Q: What does AM05 give for Pt$_3$Ru$_5$ (space group C2/m)?
A: The calculated band-gap energy is 0.00 eV.

Q: What does SevenNet-0 (machine-learned potential) give for InLi$_2$CuF$_6$ (space group R3)?
A: The G$_{Hill}$ is 13.54 GPa, the isotropic Young's modulus in the Voigt–Reuss–Hill (VRH) scheme is 37.04 GPa, the second-order elastic constant C$_{11}$ is 81.34 GPa, the second-order elastic constant C$_{12}$ is 44.69 GPa, the second-order elastic constant C$_{13}$ is 28.19 GPa and the second-order elastic constant C$_{33}$ is 65.08 GPa.